- 3R-molybdenum diselenide, two-dimensional (2D) nanosheet, 1 layer thick: r²SCAN+rVV10 EA 3.9 eV
- InScYN<sub>3</sub> (space group I4mm), (110) face, 9.4 Å thick layer: r2SCAN meta-GGA EA 2.6 eV